{"compound": "ordered Cu₂ZnSiTe₀.₅Se₃.₅", "space_group": "P1, #1", "system": "short dopant–dopant distance", "method": "r2SCANh", "remark": "doubtful: it includes the strain energy of another functional's geometry", "pair interaction energy (negative = attractive) [eV]": 0.143}
{"compound": "3R-silver gallate", "system": "Hf on the Ga site (HfGa), 1 out of 7", "method": "PBEsol", "ΔE_sub [eV]": -2.97}
{"compound": "Sr₄IrO₆", "space_group": "R3̄c, #167", "system": "Pb on the Ir site (PbIr), 1 out of 4", "method": "r2SCAN", "total spin moment ms of the cell [μB]": 3, "largest on-site spin moment [μB]": 0.645}
{"compound": "LaFeAl₂O₆", "space_group": "R3, #146", "method": "r2SCAN", "remark": "not the ground state", "formation energy per atom [eV per atom]": -2.93}
{"compound": "delta-tungsten mononitride", "system": "Al on the W site (AlW), 1 out of 18", "method": "r2SCAN", "N(E) within ~0.4 eV of EF [states/eV per atom]": 0.472}
{"compound": "V3Mo2Pd", "space_group": "P4/mmm", "method": "MVS", "N(E) within ~0.4 eV of EF [states/eV per atom]": 0.964}
{"compound": "YSc₃Ni₄(101̄0) slab", "space_group": "R3̄m, #166", "system": "d_slab = 6.4 Å", "method": "HSE06", "remark": "doubtful: it includes the strain energy of another functional's geometry", "surface energy σ [J/m²]": 1.52}
{"compound": "Sc₆Au₅Ag(010) slab", "space_group": "Cmmm, #65", "system": "d_slab = 21.5 Å", "method": "PBEsol", "E_vac − EF [eV]": 3.70}
{"compound": "MgRh6Si4", "space_group": "P-6m2", "system": "neutral Rh vacancy (4-fold site), 33-atom cell, from the pure elements", "method": "PBEsol", "defect formation enthalpy ΔHf [eV]": 1.90}
{"compound": "Mn₅FePt₂Ni₈", "space_group": "P1̄, #2", "method": "HSE06", "remark": "doubtful: it includes the strain energy of another functional's geometry", "formation energy per atom [eV per atom]": -0.22}
{"compound": "LiAg₃Cl₄", "space_group": "I4̄2m, #121", "method": "WC", "calculated Eg [eV]": 1.81}
{"compound": "Ir₂Pd₃", "space_group": "R3̄m, #166", "method": "PBEsol", "lowest optical phonon frequency at Γ (imaginary shown as negative) [cm⁻¹]": 58.53}